Calculated properties

Calculations on F/h-BN (one atom on a free-standing monolayer with a single B vacancy) with r2SCAN+rVV10 (remark: not checked against measurements) yield a further energy gain over its best ordinary site (at a site where it displaces an atom of the sheet, at coarser settings) of 1.27 eV.
Calculations on a near-interface Si vacancy in a pseudomorphic Si₀.₅Ge₀.₅/Si(001) heterostructure (7.7 Å into the Si0.5Ge0.5 from interface 1, at a site bonded to 2 Ge + 2 Si, Fermi level at the VBM of Si0.5Ge0.5, against Si) with HISS (remark: one site in one model; not checked against measurements) yield a formation energy (charge 0) of 3.70 eV, a formation energy (charge -1) of 4.24 eV and a formation energy (charge -2) of 5.20 eV.